Simulation summary

Formula; Case; Method; Remark; Result
amorphous GeS2; one Cl2 molecule, at one cell's bottleneck, centred 1.91 Å from the nearest atom of the undisturbed glass, closest contact Cl to S 3.06 Å; transition-state theory on r2SCAN+rVV10; "not checked against measurements; a learned potential made the glass; may hold only below about 10^3 Pa; for the intact gas, which may also react with the glass; uncertain by an order of magnitude or more; a real film may be far more permeable"; log10 permeability coefficient (mol m⁻¹ s⁻¹ Pa⁻¹) for that cell at 25 °C, dilute gas -30.2
amorphous ZrSiO4; one H2 molecule, at one cell's bottleneck, in a ring of 3 Zr, 3 Si and 6 O atoms, centred 1.27 Å from the nearest atom of the undisturbed glass, closest contact H to O 1.94 Å; transition-state theory on r2SCAN+rVV10; "not checked against measurements; a learned potential made the glass; bonds of the glass change; uncertain by an order of magnitude or more; a real film may be far more permeable"; "log10 permeability coefficient (mol m⁻¹ s⁻¹ Pa⁻¹) for that cell at 25 °C, dilute gas -37.4; log10 permeability coefficient (mol m⁻¹ s⁻¹ Pa⁻¹) for that cell at 200 °C, dilute gas -28.3; log10 permeability coefficient (mol m⁻¹ s⁻¹ Pa⁻¹) for that cell at 400 °C, dilute gas -23.7; log10 permeability coefficient (mol m⁻¹ s⁻¹ Pa⁻¹) for that cell at 900 °C, dilute gas -18.9"
glassy GeO₂; one triplet O2 molecule; transition-state theory on rev-vdW-DF2 on r2SCAN+rVV10 geometries; "not checked against measurements; a learned potential made the glass; the search can miss sites where the gas takes an electron or reacts; uncertain by an order of magnitude or more; a real film may be far more permeable; in some cells the barrier is only a lower bound for its path"; "decadic logarithm of the gas permeability coefficient in mol/(m s Pa), low-concentration limit, 25 °C, median of 5 model cells -25.6; decadic logarithm of the gas permeability coefficient in mol/(m s Pa), low-concentration limit, 200 °C, median of 5 model cells -21.8; decadic logarithm of the gas permeability coefficient in mol/(m s Pa), low-concentration limit, 400 °C, median of 5 model cells -19.7"